Simulation summary

1. amorphous Rh65Ti35, melt-quenched: LDA on PBEsol geometries (remark: one sample is partly crystalline; a learned potential made the glass) DOS at the Fermi level 0.69 states/(eV atom)